Simulation summary

Q: What does BLYP give for PdCo$_2$RuGe$_2$ (P-6m2, No. 187)?
A: The net magnetization is 0.3 μB/atom.

Q: What does r2SCAN meta-GGA give for MoCo2 (Fd-3m)?
A: The density of electronic states g(E) within roughly 0.2 eV on either side of the Fermi level is 0.945 states/eV per atom, the spin polarization near the Fermi level is -28.29 % and the largest local magnetic moment (spin contribution) is 1.945 μ_B.